{"compound": "OH-terminated α-quartz SiO2(0001) (geminal silanols, 9.7 OH/nm²)", "system": "etch step (*O)2Si(OH)2 + H3PO4(g) → (*O)Si(OH)2(OPO(OH)2) + *OH (H3PO4 breaking the Si-O back bond), 1.44 nm² cell", "method": "r²SCAN+rVV10", "Δμ_⊥ per cell (initial surface → adsorbed products, outward positive) [e Å]": -0.07}
{"compound": "diamond cubic silicon", "system": "V(Si)-Ge(Si) pair, net spin 1 μB at charge -1 and 0 μB at charge -2, in a metastable form at charge -1", "method": "HISS", "remark": "one vibration describes it poorly; such barriers missed their lab check, and real ones can be far lower", "classical e⁻ capture barrier (CCD curve crossing, q_initial = -1) [eV]": 0.12, "Marcus barrier for conduction-band electron capture by the -1 charge state [eV]": 0.06, "Marcus barrier for hole capture in charge state -2 [eV]": 0.64}
{"compound": "monoclinic hafnium oxide", "space_group": "P2_1/c, no. 14", "system": "Te(O), on the O site with 3 Hf neighbours at a mean 2.08 Å, net spin 1 μB at charge +1 and 0 μB at charge 0", "method": "DD-r²SCAN", "remark": "it has rearranged away from the named sites; one charge is never the lowest (negative U); such values missed their lab check", "E_em^vert (e⁻ capture, initial q = +1) [eV]": 2.33, "vertical optical ionization energy, electron to the conduction band, initial charge state 0 [eV]": 4.49}
{"compound": "amorphous InGaZnO4 generated with a cooling rate of 3 K/ps", "system": "O atom (bonded to 1 In, 1 Ga and 2 Zn at 1.85 to 2.14 Å), defect-free, quenched sample 3", "method": "LAK on r²SCAN geometries", "remark": "such values missed their lab check; a learned potential made the glass; the sign means little, as η is near 1", "NQCC C_Q for ¹⁷O [MHz]": 2.15}